DFT (r2SCAN) predicts that Cr2Zr2CN3 (#44) (spins antiparallel between neighbouring (001) planes) has a magnetic moment of 0.0 μB per atom. hybrid DFT (HSE06) predicts that PtMnSeS3 (#8) has a magnetic moment of 0.5 μB per atom. BEEF-vdW gives MnPt2 (Pnma) a magnetic moment of 0.0 μB per atom. r2SCAN+rVV10 gives Ga4Mn2Sc (#139) a magnetic moment of 0.8 μB per atom.